Calculated properties

formula	case	functional	remark	result
Ru(acac)(CO)₂ on Ru(0001)	acac: acetylacetonate	RPBE//rev-vdW-DF2	the same calculation in rev-vdW-DF2 missed its lab check	E_f (vs. Ru(s), CH₄(g), H₂O(g), H₂(g)) 9.83 eV
atomic H adsorbed on Mo(110) precovered with 2.7 N(CH3)2 per nm²	1.12 nm² cell	r2SCAN+rVV10//rev-vdW-DF2	the same calculation in rev-vdW-DF2 missed its lab check on clean surfaces	formation energy E_f with respect to gaseous H₂ -0.86 eV; adsorption energy difference from the bare surface (positive if weaker) -0.05 eV